Compound & Space group & Method & Remark & Energy of mixing from Pb4S3Te and Pb4Se3Te in the C2/m structure [meV/atom] \\
\hline
monoclinic ordered PbSe0.25S0.5Te0.25 & C2/m & DFT (LDA) & doubtful: it includes the strain energy of another functional's geometry & -2.150 \\